Zr2Si2TeSe in P4mm, No. 99 was studied in DFT (PBEsol), where its DOS near EF (about ±0.2 eV) equals 0.092 states/eV per atom, its VRH shear modulus G equals 65.46 GPa, its aggregate Young's modulus Y (VRH) equals 156.9 GPa, its C11 equals 219.3 GPa, its C12 equals 56.29 GPa and its C13 equals 58.69 GPa.
Zr2Cd3 in P4/nmm, No. 129 (on the lattice of Zr2Au3) was studied in MS-PBEl, where its DOS near EF (about ±0.2 eV) equals 1.029 states/eV per atom.
Ti5Si in R32, No. 155 was studied in r2SCAN meta-GGA, where its DOS near EF (about ±0.2 eV) equals 0.799 states/eV per atom.
V6CuAu in Pm-3, No. 200 was studied in LDA+SOC (remark: doubtful), where its DOS near EF (about ±0.2 eV) equals 1.772 states/eV per atom.
Within mTASK, TaB in Cmcm, No. 63 (+0.75% uniaxial strain along [001]) is found to have a DOS near EF (about ±0.2 eV) of 0.184 states/eV per atom and an average band velocity magnitude at EF of 7.234 10⁵ m/s.
Within r2SCAN meta-GGA, VNbP2 in P-3m1, No. 164 is found to have a DOS near EF (about ±0.2 eV) of 0.548 states/eV per atom, an average band velocity magnitude at EF of 2.692 10⁵ m/s, a Drude plasma energy ħω_p averaged over directions of 3.288 eV, an in-plane Drude plasma frequency of 3.299 eV, a Drude plasma frequency for light polarized along c of 3.266 eV and a directionally averaged resistivity–mean free path product of 15.73 10⁻¹⁶ Ω m².
SrZn2CdGa in I4mm, No. 107 was studied in r2SCAN+SOC, where its DOS near EF (about ±0.2 eV) equals 0.412 states/eV per atom.
Within HSE06 hybrid DFT, La4Sc in R-3m, No. 166 (at 1.5 GPa) is found to have a DOS near EF (about ±0.2 eV) of 1.116 states/eV per atom.